LDA gives cubic perovskite YAlO3 (Pm-3m) a calculated smallest valence-to-conduction band gap at the same k-point of 3.375 eV.
HSE06@PBE predicts that zinc-blende AlAs (F-43m) (+4.5% shear strain between [001] and [110]) has a calculated smallest valence-to-conduction band gap at the same k-point of 2.297 eV. In the lab, unstrained AlAs (zincblende, F-43m) shows a smallest direct gap of 3.03 eV (300 K, excitonic gap, photoluminescence).
B3LYP gives rock-salt ScN ((001) plane strained biaxially by +3%) a calculated smallest valence-to-conduction band gap at the same k-point of 2.447 eV. As measured, unstrained ScN (rock-salt, Fm-3m) has a smallest direct gap of 2.1 eV.
rev-vdW-DF2 gives monoclinic YSc$_{2}$AlN$_{4}$ (Cm) ((001) plane strained biaxially by +2%) a calculated smallest valence-to-conduction band gap at the same k-point of 1.099 eV.